Crystal & Method & Result \\
\hline
Ti-adjacent fourfold vacancy in the HfO2 lattice at a Δμ(O) of −2 eV & HSE06 hybrid DFT & depth of the first electron 2.42 eV; relaxation energy of the first electron 1.10 eV; optical depth of the first electron 3.52 eV; correlation energy U 0.562 eV \\
vacancy (CN = 4 site) neighboring Sn and Sc (Y2O3 host, Δμ(O) = −2 eV) & VASP (PBEsol, Makov-Payne) & depth of the first electron 2.60 eV; optical depth of the first electron 3.88 eV; correlation energy U -0.231 eV \\
O3c vacancy with one Si neighbor in ZrO2 under Δμ(O) = −4.5 eV & VASP (PBEsol, Makov-Payne) & depth of the first electron 0.645 eV; optical depth of the first electron 1.44 eV; binding energy 0.823 eV \\